Calculated properties

| compound | space group | method | result |
|---|---|---|---|
| Ti2MnRh2CoAl2 | #115 | PET-OMat-S (machine-learned potential) | Voigt–Reuss–Hill shear modulus 91.16 GPa; Hill-averaged Young's modulus 233.9 GPa; c11 304.8 GPa; c12 109.6 GPa; c13 124.9 GPa; c33 289.2 GPa |
| Bi2PS2 | #12 | MACE-MPA-0 (machine-learned potential) | Voigt–Reuss–Hill shear modulus 10.51 GPa; Hill-averaged Young's modulus 27.26 GPa; νH 0.296; longitudinal sound speed in the polycrystalline material 2.366 km s⁻¹; isotropic aggregate VS 1.272 km s⁻¹; ΘD (elastic) 142.3 K |
| V4NiGaC2 | P-6m2 | SevenNet-0 (machine-learned potential) | Voigt–Reuss–Hill shear modulus 47.92 GPa; Hill-averaged Young's modulus 131.8 GPa; c11 239.6 GPa; c12 147.7 GPa; c13 145.4 GPa; c33 230.1 GPa |
| PtAlNi | #156 | SevenNet-0 (machine-learned potential) | Voigt–Reuss–Hill shear modulus 32.60 GPa; Hill-averaged Young's modulus 92.27 GPa; c11 230.7 GPa; c12 178.6 GPa; c13 139.4 GPa; c33 256.1 GPa |